{"compound": "gaseous MoCl3(OtBu)⁻", "system": "quartet, anion of: (tert-butoxo)trichloromolybdenum", "method": "ωB97X-D3(BJ)", "largest Cl–Mo–O bond angle [degrees]": 123}
{"compound": "gaseous MoCl5(OMe2)⁻", "system": "triplet, anion of: pentachloro(dimethyl ether)molybdenum", "method": "ωB97X-D3(BJ)", "largest Cl–Mo–O bond angle [degrees]": 178}